Simulation summary

An interstitial Ti atom in 4H-SiC (P63mc) (4H polytype, charge +1, spin 3/2, about C3v symmetry, nucleus: Si with 4 C at 1.88 to 1.89 Å, 3.68 Å from the atom with the most spin, mean of 3 alike) was studied in HSE06 (remark: the isotropic part lacks core polarization), where its isotropic hyperfine constant a(²⁹Si) equals -4.15 MHz and its A_dip(²⁹Si) (A∥ = A_iso + 2A_dip) equals -0.42 MHz.

Within vdW-DF2, atomic Cl adsorbed on TiN(111), with a full layer of O in the places of the next N, and H on one O in three (coverage 1.08 per nm²) (remark: not checked against measurements; an idealized termination; a bond of the surface opens) is found to have a binding energy to the surface (negative if bound) of -3.22 eV and an adsorption energy with respect to 1/2 Cl2(g) of -2.09 eV.

Within transition-state theory on optB88-vdW//r2SCAN+rVV10 (no better than guessing on published processes), the initial uptake of MoCl5 after the inhibitor imidazole (100 Pa; a full layer wherever it stays) on pristine Mo(110) compared with an amorphous Si3N4 surface carrying 4.3 NH2 and 4.3 NH groups per nm² (precursor partial pressure 10 Pa) (remark: r2SCAN+rVV10 missed its lab check on sticking probabilities; first steps on ideal surfaces, not a film's selectivity; one patch of a glass that a learned potential made; the slab has a lower form; this approach missed its lab check on selectivity; uptake on Mo(110) may be too high; uptake on Si3N4 is rough) is found to have a decadic logarithm of the uptake rate ratio r(Mo(110))/r(Si3N4) at 250 °C of 0.0, a decadic logarithm of the uptake rate ratio r(Mo(110))/r(Si3N4) at 400 °C of 0.0 and a decadic logarithm of the uptake rate ratio r(Mo(110))/r(Si3N4) at 550 °C of 0.4.

the reaction dmbd* + O* → CH3C(CH)C(CH2)CH3* + OH* on Ru(0001) (dmbd: 2,3-dimethylbutadiene) was studied in optB88-vdW//rev-vdW-DF2 (remark: the same calculation in rev-vdW-DF2 missed its lab check), where its ETS − EIS, with the reactants adsorbed separately as the initial state equals 1.37 eV.